DFT results

NaH6TeO6F (R3)
functional: PBE
calculated smallest direct gap: 3.765 eV

In6GaSbAs6 (R3m), at 1.5 GPa
functional: PBE0
calculated smallest direct gap: 0.778 eV

CaMg₂AsBi (P3m1, no. 156)
functional: HSE06
calculated smallest direct gap: 1.199 eV

CdMgTe2 (P3m1), +0.8% biaxial strain in the (0001) plane
functional: HSE06@PBE
calculated smallest direct gap: 2.079 eV